formula & symmetry & case & theory & remark & result \\
\hline
tetragonal CoMgGe(100) surface & P4/nmm, #129 & 5.8 Å film & hybrid DFT (HSE06) & doubtful: it includes the strain energy of another functional's geometry & surface formation energy 1.60 J/m2 \\
tetragonal ZnAgGd₂(110) surface & P4/mmm, #123 & 7.6 Å film & hybrid DFT (HSE06) & - & work function 3.36 eV \\
tetragonal Ni₂CoY₃ & P4/mmm, #123 & neutral vacant Co site (VCo), 24-atom cell & DFT (r2SCAN) & - & electronic density of states near the Fermi level (within about 0.4 eV) 0.600 states/eV per atom \\
Pb2Sn2S3Te & P-1 & (100) surface, 20.7 Å film & DFT-LDA & doubtful: it includes the strain energy of another functional's geometry & surface formation energy 0.51 J/m2 \\